PBEsol ΔSCF on r²SCAN+rVV10 geometries predicts that a Sb atom (bonded to 3 C) of gaseous triethylantimony (SbEt3) (isolated molecule) (remark: its lab check passed, but lacked some of these elements; its calibration, in a metal, may not carry over) has a Sb 3d5/2 XPS binding energy on the vacuum scale with single-line experimental calibration of 533.99 eV.